Within HSE06, F3O3ReZn (space group Pmn21, no. 31) is found to have a computed Eg (direct) of 4.95 eV and a computed band gap in the presence of spin-orbit coupling of 4.73 eV. Li5MgNbP4 (space group Pmmn, no. 59) was studied in HSE06, where its computed Eg (direct) equals 1.73 eV.